Calculations on MgSrS4 (I222, No. 23) with DFT (r2SCAN) yield a mean atomic volume of 22.2 Å³/atom.

Calculations on Cd2Fe (Cmcm, No. 63) with DFT (r2SCAN) yield a mean atomic volume of 17.8 Å³/atom.